DFT results

an isolated slab with 5 metal-atom layers built from bulk P42/nmc Hf<sub>0.5</sub>Zr<sub>0.5</sub>O<sub>2</sub> in the (101) orientation (indexing cell: 3.6 × 3.6 × 5.2 Å, cation order: alternating Hf/Zr planes, biaxial strain: +3%, adsorbates: none) was studied in r2SCAN+rVV10 (remark: not checked against measurements; it may have no barrier to the lower form; only metastable), where its average metal–oxygen bond distance for O bonded to 2 cations at the negatively poled surface equals 2.02 angstrom, its average partial charge (Bader) of O with cation coordination number 2 at the negative polar surface equals -1.27 e, its average metal–oxygen bond distance for O bonded to 3 cations at the negatively poled surface equals 2.18 angstrom, its average partial charge (Bader) of O with cation coordination number 3 at the negative polar surface equals -1.35 e, its average metal–oxygen bond distance for O bonded to 4 cations at the negatively poled surface equals 2.22 angstrom and its average partial charge (Bader) of O with cation coordination number 4 at the negative polar surface equals -1.33 e. Within HSE06-D3//r2SCAN+rVV10, HfCl4 adsorbed on amorphous Al2O3 with 7.2 F per nm² (coverage 0.90 per nm², intact) (remark: not checked against measurements; one small patch, and a learned potential made the glass; the surface is metastable, as it has a lower form; at best metastable, as a reacted form is lower in r2SCAN+rVV10) is found to have an adsorption energy E<sub>ads</sub> (negative = exothermic) of -1.65 eV. Within HSE06 ΔSCF on r2SCAN+rVV10 geometries, a surface Mg atom (bonded to 5 O, and to N of the adsorbate; 0.1 Å above the adsorbate-free surface's top heavy atom) beside intact adsorbed SiMe3(NMe2) on MgO(100) (clean surface) (θ = 0.71 nm⁻²) (remark: its lab check passed, but had no case like this) is found to have a Mg 2p3/2 chemical shift referenced to the substrate's own Mg 2p3/2 line of 0.56 eV. a Si₂Ge≡Si• defect at a HfO<sub>2</sub>/SiO<sub>2</sub> dielectric on Si<sub>0.75</sub>Ge<sub>0.25</sub>(001) pseudomorphic to Si (0.4 Å into the Si0.75Ge0.25 from interface 1, the upper (001) face of Si0.75Ge0.25 against SiO2, total charge +1, reaction: Si-H + H on an anion → bare Si + H2) was studied in r2SCAN (remark: one path at one site in one model; the same calculation in HSE06 missed its lab check), where its energy of the transition structure minus the summed energies of a lone neutral dangling bond, a gas-phase H<sub>2</sub> molecule and a hole at the Si<sub>0.75</sub>Ge<sub>0.25</sub> VB maximum equals 1.18 eV and its energy of the reaction end point, taking the isolated charge-neutral dangling bond plus H<sub>2</sub>(g) plus a hole at the Si<sub>0.75</sub>Ge<sub>0.25</sub> VBM as zero equals 0.22 eV. A complex of tungsten substituting for indium and a gallium vacancy in InGaZnO<sub>4</sub> (P2/m) (Ga and Zn ordered in rows, charge +2, spin 1, on the In site with 6 O at a mean 2.19 Å, about C1 symmetry, nucleus: O with 2 Zn at 1.96 to 1.97 Å and 1 Ga at 2.16 Å, with the most spin) was studied in r2SCAN on HSE06 geometries (remark: in a test radical the isotropic part was over 25% off the all-electron value), where its isotropic part of the ¹⁷O hyperfine tensor equals -47.8 MHz and its ¹⁷O axial hyperfine parameter b with A∥ = a + 2b equals -58.5 MHz. Tetrakis(dimethylamido)titanium adsorbed on amorphous SiO<sub>2</sub> film surface with an areal OH density of 4.1/nm² (cell footprint 1.45 nm²) was studied in transition-state theory on rev-vdW-DF2//r2SCAN+rVV10 (remark: not checked against measurements; one patch of a glass that a learned potential made; the slab has a lower form), where its molecular desorption activation energy from the local Arrhenius slope at 250 °C equals 1.07 eV, its log10 k<sub>des</sub> (k<sub>des</sub> in s⁻¹) for desorption of the intact molecule at 150 °C equals 7.6, its log10 k<sub>des</sub> (k<sub>des</sub> in s⁻¹) for desorption of the intact molecule at 250 °C equals 10.0, its log10 k<sub>des</sub> (k<sub>des</sub> in s⁻¹) for desorption of the intact molecule at 350 °C equals 11.7 and its log10 k<sub>des</sub> (k<sub>des</sub> in s⁻¹) for desorption of the intact molecule at 450 °C equals 12.8. An isolated 0.68 nm thick (110) slab of MoSi<sub>2</sub> (I4/mmm) (3 atomic planes, ordered array of 5.6 F adatoms per nm² on the upper surface) was studied in r2SCAN, where its separation of atomic planes 1 and 2 from the top after relaxation equals 2.287 angstrom and its separation of atomic planes 2 and 3 from the top after relaxation equals 2.215 angstrom. the fcc Cu(111) / Si-terminated fluorite CoSi2(111) junction (layers bottom-up, 9:4 surface cells, max. strain 0.5%, close-packed directions parallel) was studied in PBEsol (remark: the same calculation in r2SCAN missed its lab check; an idealized interface), where its adhesion work of CoSi<sub>2</sub> atop Cu equals 2.80 J/m². Within r2SCAN, interstitial H near the interface of HfO2/SiO2 on Si(110) (2.7 Å into the amorphous SiO2 from interface 3, the second interface of SiO2 with HfO2, bonded to 1 O at charge +1, bonded to 2 Hf at charge -1, Fermi level at the VBM of Si, against H2 molecules) (remark: one site in one model; its depth differs with its charge; not checked against measurements) is found to have a ΔH<sub>f</sub> (q = +1) of -0.80 eV and a ΔH<sub>f</sub> (q = -1) of 0.42 eV. Within r2SCAN-D4//ωB97X-D3(BJ), the gas-phase dissociative electron attachment e⁻ + GaMe3(SMe2) → GaMe2(SMe2)⁻ (as loosely held pieces) + CH3 (remark: not checked against measurements) is found to have a thermochemical threshold at 0 K of 2.42 eV. Chlorine substituting for oxygen in HfSiO<sub>4</sub> (I4<sub>1</sub>/amd) (each chemical potential set to the energy per atom of the pure element) was studied in HSE06 (remark: not checked against measurements), where its midgap formation energy equals 5.06 eV, its energetically most favorable charge state, Fermi level halfway between VBM and CBM equals 1 e, its charge-state +1 formation energy (E<sub>F</sub> at the VB maximum) equals 1.45 eV and its charge-state -1 formation energy (E<sub>F</sub> at the VB maximum) equals 11.66 eV. Within r2SCAN, an Mo atom inserted into amorphous Ti<sub>35</sub>Al<sub>15</sub>N<sub>50</sub> (relaxed from the largest voids, site-averaged) (remark: this method missed its lab check; a learned potential made the glass; the electronic state varies in some hops; single hops understate the barrier to diffusion) is found to have a minimum migration energy for one hop of 2.02 eV and an E<sub>sol</sub> at the saddle point of the easiest hop, referenced to bulk Mo of 3.44 eV.